Simulation summary

crystal	space group	system	functional	remark	result	expt.
CsAuZnTe2	#67	-	hybrid DFT (HSE06)	-	highest Γ-point phonon frequency of the simulation cell 191.0 cm⁻¹	-
CaTlInBr3Cl	Cm	-	DFT (PBEsol)	-	highest Γ-point phonon frequency of the simulation cell 231.3 cm⁻¹; formation energy referenced to the Cm phases of CaTlInBr4 and CaTlInCl4 5.506 meV/atom	-
Na2S2O5	#11	-	DFT (PBEsol)	-	highest Γ-point phonon frequency of the simulation cell 1171 cm⁻¹	-
Cs2MgI4	I4/mmm	-	DFT (r2SCAN)	-	highest Γ-point phonon frequency of the simulation cell 174.9 cm⁻¹	-
Sn3GeTe4	#160	-	DFT (r2SCAN)	-	highest Γ-point phonon frequency of the simulation cell 142.6 cm⁻¹; formation energy referenced to the R3m phases of GeTe and SnTe 10.29 meV/atom	-
AgGeSiAs2P	#1	-	SevenNet-0 (machine-learned potential)	doubtful: it relaxed to a cell whose proportions differ from the given one's by over 8%	highest Γ-point phonon frequency of the simulation cell 404.4 cm⁻¹; formation energy referenced to the Cm phases of AgGeSiP3 and AgGeSiAs3 -24.29 meV/atom	-
AgNS3	#160	-	DFT (r2SCAN)	-	highest Γ-point phonon frequency of the simulation cell 847.9 cm⁻¹	-
Si6CSn5	#5	-	DFT (r2SCAN)	-	highest Γ-point phonon frequency of the simulation cell 633.5 cm⁻¹	-
Ce3SnO8	Pm-3m	-	MACE-MPA-0 (machine-learned potential)	-	highest Γ-point phonon frequency of the simulation cell 570.1 cm⁻¹	-
CsGaAsH	#156	-	DFT (PBEsol)	-	highest Γ-point phonon frequency of the simulation cell 1616 cm⁻¹	-
Ga2SeS2	Imm2	-	DFT (PBEsol)	-	highest Γ-point phonon frequency of the simulation cell 337.3 cm⁻¹	-
NaCl-type magnesium telluride	-	-	DFT (r2SCAN)	-	highest Γ-point phonon frequency of the simulation cell 145.1 cm⁻¹	-
Si2SnGe	#42	-	hybrid DFT (HSE06)	-	highest Γ-point phonon frequency of the simulation cell 467.3 cm⁻¹	-
Mg2LaZnHg	#63	-	PET-OMat-S (machine-learned potential)	-	highest Γ-point phonon frequency of the simulation cell 263.2 cm⁻¹	-
PbSbO2Br	#11	-	DFT (r2SCAN)	-	highest Γ-point phonon frequency of the simulation cell 578.3 cm⁻¹	-
Ge2SnSi5	#8	-	GFN1-xTB (tight binding)	-	highest Γ-point phonon frequency of the simulation cell 469.6 cm⁻¹; formation energy referenced to the Cmme phases of GeSi3 and GeSn3 14.54 meV/atom	-
BaMg2Se2S	#44	-	DFT (r2SCAN)	-	highest Γ-point phonon frequency of the simulation cell 310.0 cm⁻¹; formation energy referenced to the Immm phases of BaMg2S3 and BaMg2Se3 1.286 meV/atom	-
KHO	#4	-	DFT (r2SCAN)	-	highest Γ-point phonon frequency of the simulation cell 3581 cm⁻¹	-
HgSnBiAs	#24	-	PET-OMAD-S (machine-learned potential)	-	highest Γ-point phonon frequency of the simulation cell 194.1 cm⁻¹; formation energy referenced to the I-42d phases of HgSnAs2 and HgSnBi2 23.10 meV/atom	-
MoSiGe	#153	-	AM05	-	highest Γ-point phonon frequency of the simulation cell 360.1 cm⁻¹	-
PtGa2S4	#12	-	r2SCAN+rVV10	-	highest Γ-point phonon frequency of the simulation cell 392.6 cm⁻¹	-
Sr8Sb3As	Amm2	-	DFT (r2SCAN)	-	highest Γ-point phonon frequency of the simulation cell 158.9 cm⁻¹; formation energy referenced to the I4/mmm phases of Sr2Sb and Sr2As 8.096 meV/atom	-
Fe2AlGe	#123	-	MACE-MPA-0 (machine-learned potential)	-	highest Γ-point phonon frequency of the simulation cell 367.8 cm⁻¹; formation energy referenced to the Pm-3m phases of FeAl and FeGe -50.82 meV/atom	-
cesium tantalate	#221	-	DFT (PBEsol)	-	highest Γ-point phonon frequency of the simulation cell 784.2 cm⁻¹	-
antiperovskite Sc3SnC	-	-	DFT (PBEsol)	-	highest Γ-point phonon frequency of the simulation cell 533.0 cm⁻¹; Poisson's ratio (Hill) 0.184; polycrystalline P-wave velocity 6.795 km s⁻¹; vt (polycrystal) 4.228 km s⁻¹; Debye temperature derived from elastic moduli 529.0 K	-
nickel oxide	#166	-2% uniaxial strain along [1-100]	hybrid DFT (HSE06)	-	highest Γ-point phonon frequency of the simulation cell 561.1 cm⁻¹; maximum spin magnetic moment on a single atom 1.697 μB; strain-induced change in total energy 3.076 meV/atom; uniaxial stress σ (positive in tension) -5.335 GPa	unstrained NiO (rhombohedral, R-3m): ordered moment 2 μB (for Ni, neutron diffraction)
Mg2BiAsO6	#63	-	DFT (PBEsol)	-	highest Γ-point phonon frequency of the simulation cell 911.8 cm⁻¹	-
BaMnSO	#11	on the lattice of BaCoSO	DFT (PBEsol)	-	highest Γ-point phonon frequency of the simulation cell 641.2 cm⁻¹	-
AlBP2	#26	-	DFT (PBEsol)	-	highest Γ-point phonon frequency of the simulation cell 705.3 cm⁻¹; formation energy referenced to the P63mc phases of BP and AlP 203.5 meV/atom	-
Pb2Sn4TeSe5	#5	-	DFT (PBEsol)	doubtful: it relaxed to a cell whose proportions differ from the given one's by over 8%	highest Γ-point phonon frequency of the simulation cell 139.4 cm⁻¹; formation energy referenced to the Immm phases of PbSn2Te3 and PbSn2Se3 6.984 meV/atom	-
La6SnPbO4	#65	-	SevenNet-0 (machine-learned potential)	-	highest Γ-point phonon frequency of the simulation cell 334.5 cm⁻¹	-
Zn7Se4S2Te	#8	-	hybrid DFT (HSE06)	-	highest Γ-point phonon frequency of the simulation cell 319.1 cm⁻¹; formation energy referenced to the Imm2 phases of Zn7Se6Te and Zn7S6Te 3.495 meV/atom	-